Simulation summary

Compound; Space group; Case; Functional; Remark; Ionisation energy [eV]
calcium tin oxide (Ca2SnO4); Pbam, No. 55; (1 1 1) face; DFT-r2SCAN; -; 5.03
aluminum fluoride (AlF3); Pm-3m, No. 221; (2 1 0) face; DFT-r2SCAN; -; 9.95
BiOS; Cmce; (101) surface; r2SCAN+rVV10; -; 4.81
rubidium copper tantalum telluride (RbCu2TaTe4); Ama2, No. 40; (0 1 0) face; r2SCAN+rVV10; -; 4.13
cesium palladium arsenide (Cs2PdAs2); Cmcm, No. 63; (0 1 0) face; r2SCAN+rVV10; -; 1.89
strontium gallium arsenide (Sr3Ga2As4); C2/c, No. 15; (1 0 -1) face; r2SCAN+rVV10; -; 3.86
zinc beryllium oxide (Zn2BeO3); Imm2, No. 44; (1 0 0) face; DFT-r2SCAN; -; 6.28
Cs2HgSbBr6; Fm-3m, No. 225; (1 1 1) face; r2SCAN+rVV10; -; 5.83
In3SbS6; P21/m, No. 11; (2 0 1) face; r2SCAN+rVV10; -; 6.27
ordered HgTe0.8Se0.2; R3m, No. 160; (11-20) face; r2SCAN+rVV10; -; 5.11
strontium platinum oxide (Sr4PtO6); R-3c, No. 167; (11-20) face; DFT-r2SCAN; -; 3.26
Nd(HCO2)(SO4)·H2O; P41, No. 76; (1 1 0) face; r2SCAN+rVV10; 4f levels left out; 7.27